interstitial H in amorphous In-Ga-Zn oxide (In:Ga:Zn = 4:1:1), 174-atom sample no. 6, Fermi level at the conduction band minimum, against ½H2 by HSE (remark: a learned potential made the glass; not checked against measurements) -> formation energy at the most stable site (charge +1) -1.84 eV, formation energy at the most stable site (charge -1, counting only the hydride at -1) 0.84 eV
slab model of the tetragonal ZrO₂ (001) surface (P42/nmc, free-standing, 6 cation layers), orientation given for a 3.6 × 3.6 × 5.2 Å bulk cell, 2×1 slab cell, adsorbate-free by r2SCAN+rVV10 (remark: not checked against measurements) -> spacing between cation layers 1 and 2 (counted from the surface, mean of both faces) 2.647 Å, spacing between cation layers 2 and 3 (counted from the surface, mean of both faces) 2.628 Å, spacing between cation layers 3 and 4 (counted from the surface, mean of both faces) 2.619 Å
w-AlN:La with La at 16.7% of cation sites, (0001) film, equibiaxial strain -2%, one SQS realization, cell contents Al₄₀La₈N₄₈ by DFT-LDA (remark: not checked against measurements) -> longitudinal sound speed along c at open circuit 8.81 km/s
a-InGaZnO₄ at a low density of 5.24 g/cm³, Ga atom (bonded to 4 O; 1.90 Å from the defect) at an O vacancy (charge +2; the missing O was bonded to 1 In and 2 Ga; nearest metals Ga at 1.9 Å, Ga at 2.0 Å, In at 2.6 Å, In at 3.0 Å and Zn at 3.5 Å) by LAK on r2SCAN geometries (remark: such values missed their lab check; a learned potential made the glass) -> quadrupole coupling C_Q of ⁷¹Ga 24.6 MHz
hydroxylated monoclinic HfO2(-111), with 2.3 terminal OH and 2.3 bridging OH per nm², C atom (in C3H9Si; bonded to 3 H and Si; one of 3 alike) of reacted SiMe3(OMe) (split into C3H9Si (on O) and CH3O (on Hf)), coverage 0.76 per nm² by r2SCAN+rVV10 (remark: other products may be lower) -> bond length C-H 1.09 Å, bond length C-Si 1.86 Å, height above the adsorbate-free surface's top heavy atom 1.8 Å
t-ZrO₂:Ba (P42/nmc) with 3.12% Ba on the cation sublattice and 1.56% charge-compensating V_O on the O sublattice, lattice-matched to the polar phase's (001) plane under -1% biaxial strain, own minimum-energy orientation, cation disorder from a single Zr₃₁BaO₆₃ SQS by r²SCAN (remark: not checked against measurements) -> mean optical permittivity 5.03
Ir adatom on freestanding h-BN monolayer with a B vacancy, biaxially stretched by 4%, at its adsorption site by r2SCAN+rVV10 (remark: this method missed its lab check) -> distance from the sheet's mid-plane 0.88 Å
gas-phase reaction HfCpCl3 + Si(NH2)3 → HfCpCl2 + SiCl(NH2)3, second reactant: a molecular model of a K centre, which is a threefold Si with an unpaired electron; surface modeled: silicon nitride by PW6B95-D3(BJ)//ωB97X-D3(BJ) (remark: not checked against measurements; the saddle lies below the separated products; another of the model's groups binds in the highest saddle, which may lie too low; a far lower saddle may exist; strong spin-orbit coupling is left out) -> activation enthalpy at 298 K (from separated reactants, doublet path) -19.0 kJ/mol